GaAlP₂ (space group R3m), point defect V_Ga (q = 0), under +4.5% of biaxial strain in the (0001) plane ({111} on the underlying cubic axes), 28-atom cell
functional: DFT (PBEsol)
average outward relaxation of the first-neighbor shell around the defect: 0.100 Å
greatest distance moved by any host atom: 0.182 Å

AlInGa₂Sb₄ (space group P-42m)
functional: optB88-vdW
remark: doubtful: it includes the strain energy of another functional's geometry
E_mix (ref. Al₃InSb₄ and InGa₃Sb₄, both P-43m): 2.942 meV per atom

In2AlNAs2 (space group Imm2), neutral Al vacancy, 30-atom cell, from the pure elements
functional: DFT (PBEsol)
formation energy: 2.52 eV

(100)-oriented MnCoGe₂ surface (space group C2/m), 5.5 Å film
functional: DFT (PBEsol)
surface energy: 1.91 J/m2

(100)-oriented MoGeSi surface (space group Pmn2₁), 8.4 Å film
functional: DFT (PBE)
density of states within about 0.2 eV of the Fermi energy: 0.328 states/eV per atom

lead telluride, thin film exposing the (001) face, about 10 Å thick
functional: DFT (PBEsol)
lattice constant a: 4.546 Å
mean nearest-neighbor separation: 3.132 Å
thickness excluding van der Waals radii: 6.371 Å

palladium ditelluride (space group Pa-3), point defect Teᵢ (q = 0), 24-atom cell, Te-rich
functional: r2SCAN meta-GGA
remark: doubtful: it includes the strain energy of another functional's geometry
formation energy: 2.99 eV

(010)-oriented IrPd₂NiGe₂ surface (space group P2₁/m), 3.8 Å film
functional: DFT (PBE)
mean nearest-neighbor separation: 2.459 Å
film thickness (nucleus to nucleus): 2.222 Å
shortest interatomic distance d_min: 2.392 Å